r2SCAN-D4/SMD//B3LYP-D4 with no outer waters gives the aqueous equilibrium [B(OH)4]⁻ + C2H2O4 ⇌ [B(C2O4)(OH)2]⁻ + 2 H2O (ligand, in any protonation state: oxalate) (remark: not checked against measurements, and ωB97M-V/SMD's mean absolute error on binding constants is 8.1 log units) a logarithm of the equilibrium constant (log_10 K) at 25 °C of 15.1.
HSE06-D3(BJ)//r2SCAN+rVV10 gives the reaction O-Ti(OiPr)3* + O3 → O-Ti(OiPr)2(OCMe2-OOOH)* (oxidant's insertion; following O-H* + Ti(OiPr)4 → O-Ti(OiPr)3* + iPrOH; the grafted Ti is bonded to one O and one OH of the surface) on hydroxylated anatase TiO2(001), with 4.7 terminal OH per nm² (1.28 nm² cell) (remark: not checked against measurements) a binding energy before reaction (negative if bound) of -0.02 eV and a reaction energy ΔE, separated reactants → product of -2.56 eV.
r2SCAN predicts that polar orthorhombic (Pca21) ZrO2 with Ti on 6.25% of the cation sites (film orientation (111), biaxial strain 0%, one Zr30Ti2O64 SQS, switching path: uniform, via Pbcm, oxygen through the cation planes) (remark: not checked against measurements) has a ferroelectric switching barrier of 134.9 meV per formula unit, an energy difference between the reversed and initial states at fixed dopant positions of 0.1 meV per formula unit and a switched charge density along c divided by two (Ps) of 71.1 μC/cm2.
r2SCAN with spin–orbit coupling gives tetragonal Ta5Ni4P4 [I4/m] (r2SCAN-relaxed structure) an average Fermi velocity of 2.81 ×10⁵ m/s.
r2SCAN+rVV10 on rescaled rev-vdW-DF2 geometries predicts that Ni/Si-terminated NiSi(010) with one Ni atom 0.1 Å below the surface replaced by N (off-site relaxation of N, indices for a cell with b < a < c) (remark: the same calculation in rev-vdW-DF2 missed its lab check on pure metals) has an energy to replace one nickel atom with nitrogen, referred to gaseous NH3 less 3/2 H2 and to ferromagnetic solid nickel of 1.01 eV and a segregation energy relative to the equivalent site 5.0 Å below the surface (negative if this site is favored) of -1.92 eV.
a mean-field microkinetic model on optB88-vdW//rev-vdW-DF2 (worse than guessing on published processes) predicts that thermal ALD of Ni2Si on Ni-terminated δ-Ni2Si(100) (axes b < a < c) from Ni(dmap)2, then SiH3CH3 (doses: 10 Pa for 2 s then 100 Pa for 10 s, with 5 s purges, dmap: 1-dimethylamino-2-propoxide) (remark: this model missed its lab check; growth from the precursor alone may be false; the model has no sink for the precursor's carbon, so any that stays limits growth; saturation is unsure, as dense layers rebuild the surface; no growth of Ni2Si, with solid SiO2 favoured; that may be false, as this functional puts deposition too far uphill) has a net Ni gain per ALD cycle at a substrate temperature of 100 °C of 0.00 atoms/nm² and a net Si gain per ALD cycle at a substrate temperature of 100 °C of 0.00 atoms/nm².
PBEsol on r2SCAN+rVV10 geometries predicts that a (10-10)-cut slab of B4 (wurtzite, P63mc) ZnO with 6 cationic layers and vacuum on both sides (adsorbate-free (2 × 1) surface unit cell) (remark: not checked against measurements) has an E_surf (mean of both faces) of 1.00 J m⁻², a total energy with respect to the bulk wurtzite structure (space group P63mc) of 174.7 meV per cation and an absolute vacuum-level difference between the two surfaces of 0.01 eV.
r2SCAN+rVV10 predicts that cubic rocksalt (B1) Ga0.75Sc0.25N with 25% aluminum substitution on the cation sublattice (zero external stress, random alloy modelled by one Ga24Sc12Al12N48 SQS) (remark: this method missed its lab check) has a ΔE vs. wurtzite (B4) of 381.9 meV per formula unit.
ωB97M-V//ωB97X-D3(BJ) gives the gas-phase dissociative electron attachment e⁻ + Si(OMe)3(OEt) → Si(OMe)2(OEt) + OCH3⁻ (remark: not checked against measurements) a thermodynamic threshold energy at 0 K of 3.90 eV.
r2SCAN gives diffusion of the Al vacancy along the coincidence interface of NiAl(110) with Ru(0001) (matched at 8:15 surface cells, rotated by 30°, Ru strained by -0.2% and -2.2%) (remark: this method missed its lab check; an idealized interface) a segregation energy referenced to the identical defect in bulk NiAl (negative values favor segregation) of -0.50 eV.
HSE06 on r2SCAN geometries predicts that a Ga atom (with a share of the trapped electrons; neighbours O at 1.81 and 1.94 Å; H at 1.82 Å; nearest metal In at 2.61 Å; 1.72 Å from the defect) at an O vacancy holding one H (charge -1; as H on metal; the missing O was bonded to 2 Ga and 1 Zn; nearest metals Ga at 1.7 Å, Ga at 1.8 Å, Zn at 3.1 Å, Zn at 3.3 Å and In at 3.4 Å) in low-density amorphous InGaZnO4 (5.24 g/cm³) (remark: such values missed their lab check; a learned potential made the glass; metals trap two of the electrons, and in HSE06 such forms are almost never as stable as charge +1) has a C_Q (e²qQ/h) of ⁷¹Ga of -34.5 MHz and an asymmetry parameter of the nuclear quadrupole interaction of 0.82.
PBEsol gives the silicon vacancy on the Rh/Si-terminated (101) face of RhSi in the MnP structure (terminating atoms displaced, lowest energy found at the periodicity of the truncated bulk) (remark: the same calculation in r2SCAN missed its lab check on pure metals' adatoms; a lower path may exist) a hopping barrier across [010] of 2.88 eV and an activation energy for diffusion perpendicular to [010] (formation + migration), stoichiometric crystal at 300 °C of 3.87 eV.
HSE06-D3(BJ)//r2SCAN+rVV10 gives the etch step (*O)SiF3 + SF4(g) → *OSF3 + SiF4(g) (SF4 breaking the last Si-O back bond; once the site has reacted with 2 HF) on α-cristobalite SiO2(101) surface with 4.9 single silanols/nm² (1.63 nm² surface cell) (remark: not checked against measurements; a better way to the gas may need less) a desorption energy of the gas-phase product of 0.23 eV.
r2SCAN gives an O atom (bonded to 3 Ga; to 2 Ga and 1 Zn without the defect; 3.54 Å from the defect) at interstitial H (charge +1; as a hydroxyl; nearest metals Ga at 2.3 Å, Ga at 2.4 Å, Ga at 2.5 Å, Ga at 2.5 Å and Ga at 3.1 Å) in amorphous GaZnO_x (Ga/Zn = 5/1) (remark: not checked against measurements; a learned potential made the glass; without the cell's charged background, about 0.2 eV higher per unit of positive charge; with the core hole its sign may differ) a ΔEB(O 1s, initial state) with respect to the pristine-film O average of 0.42 eV and an initial-state ΔBE(O 1s) vs. the same atom without the defect of 0.38 eV.
rev-vdW-DF2 predicts that CCHC adsorbed on Ru(0001) precovered with 9.8 O per nm² (1.02 nm² cell) (remark: this method missed its lab check on clean surfaces) has a reaction energy of formation from gaseous CH4 and gaseous H2 of 4.41 eV and a ΔΔE_ads vs. clean surface (positive = weaker binding) of 1.14 eV.
HISS predicts that defect complex V_O + 2 H near the heterointerface of an amorphous Al2O3 film on amorphous InGaZnO4 (d_int = 1.5 Å (in a-InGaZnO4, from interface #1)) (remark: one site in one model; shallow levels aren't counted; the passivant doesn't stay bonded at the defect; includes a wider rearrangement of the stack) has a thermodynamically stable charge state with EF at the valence band maximum of amorphous InGaZnO4 of 4 e and a q at EF = E_CBM of amorphous InGaZnO4 of 2 e.